First-principles data

[r2SCAN+U] Li₇CuFe₂O₁₀ (C2): calculated smallest direct band-gap energy E_g,dir = 1.02 eV